Formula & Theory & Work of separation [J/m²] & Shortest distance across [Å] & Interface dipole [eV] \\
\hline
Li2O(111)/Sb2Te3(0001) interface & r²SCAN+rVV10 & 0.29 & 2.88 & -0.53 \\